Simulation summary

HfZrS3Te (space group #10), neutral S-on-Te antisite defect (S_Te), 24-atom cell, from the pure elements
functional: HSE06+D3(BJ)
remark: doubtful: it includes the strain energy of another functional's geometry
defect formation enthalpy ΔHf: -1.30 eV